Crystal; Space group; System; Functional; Remark; Result
elementary step N2H4* → 2 NH2* on an Ru(10-15) slab with 1.8 EtCp/nm² precoverage; -; surface cell area 1.69 nm²; harmonic transition-state theory on RPBE//rev-vdW-DF2; any barrier to entering the layer is left out; log10 γ (reaction probability per gas-phase collision with the surface, no blocking by the layer, 300 °C) -0.6
bare rutile TiO2(110); -; ordered monolayer of the sulfonic acid C10H5F17O3S (R-SO3H → RSO3* + H*, R = 1H,1H,2H,2H-perfluorodecyl, H* on a surface anion); r2SCAN+rVV10 on rev-vdW-DF2 geometries; "not checked against measurements; sensitive to the slab's thickness; a small difference, which magnifies errors"; "incremental reaction energy per added molecule (2.09 → 2.61 nm⁻², negative if exothermic) -3.1 eV; incremental reaction energy per added molecule (2.61 → 3.49 nm⁻², negative if exothermic) -1.4 eV"
reaction Mo(CH2CHCH2)Cp(CO)2(g) + 1/5 NH3(g) → Mo(s) + 13/5 CH2CCH2(g) + 1/5 HCN(g) + 2 CO(g); -; -; CCSD(T) with measured sublimation enthalpies; -; ΔH_298K for the reaction 4.59 eV
gaseous Hf(SiCl3)(NMe2)3; -; name: tris(dimethylamido)(trichlorosilyl)hafnium; ωB97M-V//ωB97X-D3(BJ); -; energy of the rearranged cation relative to the cation at the neutral geometry -1.02 eV
amorphous InGaZnO4 with 6.9 OH/nm²; -; band of the antisymmetric deformation of CH3 bonded to C (6 modes per cell) at the reacting site before the step O-SiH2(NHtBu)* + H2O → O-SiH2(OH)* + tBuNH2 (earlier: SiH2(NHtBu)2 binds at O-H and loses NHtBu as tBuNH2), cell area 1.2 nm²; DFT-PBEsol; "such values missed their lab check in r2SCAN+rVV10; one small patch, and a learned potential made the glass"; ω_harm (intensity-weighted mean) 1423 cm⁻¹
surface-hydroxylated (0001) α-Al2O3 (areal density of bridging OH = 15.3 nm⁻²); -; "C atom (in C10H24N3W; bonded to N and 3 C; one of 2 alike) of the adsorbed product of the step O-H* + W(NtBu)2(NMe2)2 → O-W(NtBu)2(NMe2)* + HNMe2, areal coverage of 0.73 per square nanometer"; r2SCAN ΔSCF on r2SCAN+rVV10 geometries; "not checked against measurements; the product may have lower forms"; "core-level C 1s binding-energy shift (relative to C bonded to N and 3 C in gaseous W(NtBu)2(NMe2)2) -1.30 eV; initial-state part of the C 1s shift (relative to C bonded to N and 3 C in gaseous W(NtBu)2(NMe2)2) -0.63 eV; final-state (screening) part of the C 1s shift (relative to C bonded to N and 3 C in gaseous W(NtBu)2(NMe2)2) -0.67 eV"
gaseous Ni(N(CH3)2)(acac); -; acac: acetylacetonate; r2SCAN-D4//ωB97X-D3(BJ); the singlet is spin-contaminated, so the true gap may be twice this; relative energy of the singlet (triplet taken as zero) 22.3 kJ mol⁻¹
SiH4 adsorbed on Si-terminated MnP-type RhSi(011) (axes b < a < c) precovered with 4.4 PF3 per nm²; -; 1.58 nm² cell; RPBE//rev-vdW-DF2; "the same calculation in rev-vdW-DF2 missed its lab check on clean surfaces; an adsorbed state may be short-lived; it may split as it lands"; adsorption energy, with more negative values meaning stronger binding 0.13 eV
aqueous cleavage of the Si-O bond of Si(OH)3-OB(OH)3⁻ (a cluster model of borosilicate glass) by HO2⁻ (keeping its O-O bond); -; explicit solvation by 3 further H2O, 1 mol dm⁻³ etchant, by an associative mechanism; ωB97M-V/SMD//B3LYP-D4; "this method missed its lab check; continuum solvation is poor at so high a charge"; "Gibbs free energy of activation ΔG‡ at 25 °C for the greatest climb from the reactants or any previously reached minimum 63.2 kJ mol⁻¹; log10(k_Eyring/s⁻¹) per bond at 25 °C with 1 mol/L etchant 1.7; dilute-limit log k at 25 °C (k = second-order Eyring rate constant per bond in M⁻¹ s⁻¹) 1.7"
GaAs (001) (clean, c(4x4) alpha phase); -; "reaction Si2H6(g) → SiH3* + SiH3* (dissociative adsorption; SiH3 goes to the Ga atom and SiH3 to the As atom) at the two atoms of one dimer (bare Ga and bare As), middle dimer in its block, cell area 1.28 nm²"; rev-vdW-DF2//r2SCAN+rVV10; r2SCAN+rVV10 missed its lab check on barriers; "activation barrier relative to the adsorbed state 1.10 eV; saddle-point energy relative to the separated reactants 0.66 eV; energy barrier of the reverse step 1.40 eV; overall energy barrier (largest rise from any state to a later one) 1.10 eV"
monoclinic HfO2; P21/c; F on O's site next to Ti on Hf's site, charge -1, spin 1, on the O site with 3 Hf at a mean 2.08 Å, about C1 symmetry, nucleus: F with 2 Hf at 2.10 to 2.22 Å and 1 Ti at 2.22 Å, part of the defect, 2.22 Å from the atom with the most spin; DFT-HSE06; -; "Voronoi atomic spin population ρ 0.038 electrons; integrated p spin density inside the atomic PAW sphere 0.004 electrons"
gas-phase protolysis Ni(acac)2 + (CH3)3CNH2 → Ni((CH3)3CNH)(acac) + Hacac; -; Hacac: acetylacetone (enol), acac: acetylacetonate; collision-limit rate theory on PW6B95-D3(BJ)//ωB97X-D3(BJ); "the same calculation in ωB97M-V missed its lab check on rates; no saddle was found, and the real rate may be far lower; a ground state's spin is unsure"; "decadic logarithm of an upper limit on the reaction rate constant in cm³ per molecule per second at 100 °C in the high-pressure limit -25.0; decadic logarithm of an upper limit on the reaction rate constant in cm³ per molecule per second at 200 °C in the high-pressure limit -21.6; decadic logarithm of an upper limit on the reaction rate constant in cm³ per molecule per second at 300 °C in the high-pressure limit -19.4; decadic logarithm of an upper limit on the reaction rate constant in cm³ per molecule per second at 400 °C in the high-pressure limit -17.9"
β-trisilicon tetranitride; -; Rh_i, charge +2, spin 1/2, about Ci symmetry, nucleus: Si with 4 N at 1.72 to 1.80 Å, 3.45 Å from the atom with the most spin, mean of 2 alike; DFT-HSE06; the isotropic part lacks core polarization; "eigenvalue of A(²⁹Si) closest to zero 0.58 MHz; ²⁹Si hyperfine parameter A2 (principal values ordered by magnitude) 1.45 MHz; ²⁹Si principal hyperfine coupling constant of largest magnitude 1.50 MHz"
NbC; Fm-3m; In migration by the vacancy mechanism, on Nb's site, paired with a vacancy of Nb; PBEsol on r2SCAN geometries; "not checked against measurements; the ideal crystal is unstable in this method"; solute–vacancy binding energy (positive = attractive) -0.14 eV
a-In–Ga–Zn–O with cation ratio In:Ga:Zn = 3:2:1; -; "O atom (bonded to 3 In; 3.18 Å from the defect) at an O vacancy holding one H (charge -1; as H on metal; the missing O was bonded to 2 In and 2 Ga; nearest metals Ga at 1.6 Å, Ga at 1.7 Å, In at 2.5 Å, In at 2.9 Å and In at 3.5 Å)"; HSE06 on r2SCAN geometries; "such values missed their lab check; a learned potential made the glass; metals trap two of the electrons, and in HSE06 such forms are almost never as stable as charge +1; includes a lasting rearrangement of the glass"; ¹⁷O C_Q 5.41 MHz
A-lanthanum sesquioxide; -; F_O-v_La complex, charge -3, spin 1/2, on the O site with 4 La at a mean 2.39 Å, about Cs symmetry, nucleus: La with 6 O at 2.38 to 2.73 Å and 1 F at 2.48 Å, with the most spin, mean of 2 alike; r2SCAN on HSE06 geometries; -; Voronoi atomic spin population ρ 0.081 electrons